First-principles data

VP2O7 [C2/c, No. 15]; r²SCAN+U; effective hole mass along a direction tilted 4° from the c axis: 18 m_e
RbScF4 [Cmcm, No. 63]; DFT (r2SCAN); hole effective mass along the c axis: 3.3 m_e; hole effective mass along the b axis: 4.4 m_e; hole effective mass along the a axis: 19 m_e
C14H13AgF6N5P [P-1, No. 2]; r²SCAN+rVV10; effective hole mass m_h parallel to [101]: 13 m_e; m*_h (23° off [10−1]): 19 m_e
Ba3Fe10SnO20 [C2/m, No. 12]; r²SCAN+U; hole effective mass m_h* at 29° from the (001) normal: 5.5 m_e; m*_h (14° off [10−1]): 11 m_e; hole effective mass along the b axis: 38 m_e
Tl2NpBr6 [P-31m, No. 162]; r²SCAN+rVV10; hole effective mass m_h* in the (001) plane: 0.68 m_e; hole effective mass along the c axis: 2.2 m_e
NiGaAlO4 [Imma, No. 74]; r²SCAN+U; hole effective mass along the a axis: 0.88 m_e; hole effective mass along the b axis: 7.4 m_e
C36H30I2P2Pd [P-1]; r²SCAN+rVV10; hole effective mass at 22° from the normal to the ac plane: 32 m_e
AgPd2AuF8 [P-1, No. 2]; r²SCAN+rVV10; hole effective mass along a*: 2.9 m_e; hole effective mass m_h* at 5° from the (001) normal: 4.4 m_e; effective hole mass along a direction 4 degrees from the crystallographic b axis: 13 m_e
TbTmSi2O7 [C2]; DFT (r2SCAN); m*_h (3° off [10−1]): 1.8 m_e; m_h* perpendicular to that direction: 4.8 m_e
NaLiGaBr3 [P21/m]; r²SCAN+rVV10; hole eff. mass (3° from a): 1.4 m_e; hole effective mass along the b axis: 2.2 m_e; hole effective mass m_h* at 3° from the (001) normal: 11 m_e
C6H4BrNO2 [P21/c]; r²SCAN+rVV10; hole effective mass along the a axis: 1.8 m_e; hole effective mass along the b axis: 3.1 m_e; hole effective mass perpendicular to the ab plane: 12 m_e
AgCd2WO6 [C2/m, No. 12]; DFT (r2SCAN); hole effective mass along the b axis: 6.1 m_e; hole effective mass m_h* at 11° from the (001) normal: 7.9 m_e; hole eff. mass (11° from a): 17 m_e
high-temperature monoclinic chromium triiodide; r²SCAN+U+rVV10; m*_h (3° off [101]): 0.84 m_e; hole effective mass along the b axis: 1.4 m_e; m*_h (4° off [10−1]): 4.4 m_e
Cs3NaAg2P2 [Pm, No. 6]; r²SCAN+rVV10; effective hole mass along a direction tilted 2° from the c axis: 2.4 m_e; hole effective mass along the b axis: 2.7 m_e; hole effective mass m_h* at 2° from the (100) normal: 8.8 m_e
chromium(III) fluoride [R-3c, No. 167]; r²SCAN+U; hole effective mass m_h* in the (001) plane: 16 m_e; hole effective mass along the c axis: 10 m_e
K3Fe2Se4 [Pnma]; r²SCAN+rVV10; hole effective mass along the b axis: 15 m_e; hole effective mass along the c axis: 17 m_e; hole effective mass along the a axis: 19 m_e
BaAu2F12 [P-4m2]; r²SCAN+rVV10; hole effective mass m_h* in the (001) plane: 3.4 m_e; hole effective mass along the c axis: 5.3 m_e
FrRa2Ni2F9 [R3m, No. 160]; r²SCAN+U; hole effective mass m_h* in the (001) plane: 5.8 m_e; hole effective mass along the c axis: 15 m_e
K2Cu2ThSe4 [C2/m]; r²SCAN+rVV10; hole effective mass along the b axis: 0.37 m_e; hole effective mass along the a axis: 3.0 m_e
CsBrF [I4/mmm]; r²SCAN+rVV10; hole effective mass m_h* in the (001) plane: 2.1 m_e
C15H17N3O2S [P-1, No. 2]; r²SCAN+rVV10; m*_h (11° off [11−1]): 5.9 m_e; m*_h (13° off [1−1−1]): 22 m_e
C14H6Dy2K2O18 [P-1, No. 2]; r²SCAN+rVV10; hole eff. mass (3° from a): 3.4 m_e; effective hole mass along a direction 14 degrees from the crystallographic b axis: 16 m_e
CsHS2O7 [P-1, No. 2]; DFT (r2SCAN); hole effective mass along the a axis: 4.8 m_e
TlPaSe3 [R-3]; r²SCAN+rVV10; hole effective mass m_h* in the (001) plane: 0.56 m_e; hole effective mass along the c axis: 1.4 m_e
RbV2AsO8 [P-3, No. 147]; DFT (r2SCAN); hole effective mass m_h* in the (001) plane: 8.7 m_e; hole effective mass along the c axis: 4.3 m_e
AgHgPO4 [Fdd2, No. 43]; DFT (r2SCAN); hole effective mass along the a axis: 2.2 m_e; hole effective mass along the c axis: 3.7 m_e; hole effective mass along the b axis: 4.3 m_e
Na7NbP4 [Pmn21]; DFT (r2SCAN); hole effective mass along the a axis: 0.69 m_e; hole effective mass along the b axis: 2.4 m_e; hole effective mass along the c axis: 4.0 m_e
Cs3Ho2ScTe6 [C2/m, No. 12]; r²SCAN+rVV10; hole effective mass along the a axis: 0.35 m_e; hole effective mass along the b axis: 0.36 m_e; hole effective mass perpendicular to the ab plane: 2.9 m_e
PrHAt2 [R3m, No. 160]; r²SCAN+rVV10; hole effective mass m_h* in the (001) plane: 1.0 m_e; hole effective mass along the c axis: 0.97 m_e
C7H3NF2 [P-1]; r²SCAN+rVV10; effective hole mass along a direction tilted 2° from the c axis: 2.7 m_e; hole effective mass m_h* at 22° from the (100) normal: 9.6 m_e; m*_h (14° off [1−10]): 25 m_e
LiSr2AtO6 [C2/m]; DFT (r2SCAN); hole effective mass along the b axis: 1.4 m_e; hole effective mass along the c axis: 2.5 m_e; hole effective mass along a*: 5.6 m_e
CsRbFe2Br8 [P-1, No. 2]; r²SCAN+U+rVV10; effective hole mass along a direction 11 degrees from the crystallographic b axis: 2.5 m_e; hole effective mass m_h* at 8° from the (100) normal: 6.7 m_e; effective hole mass along a direction tilted 10° from the c axis: 7.8 m_e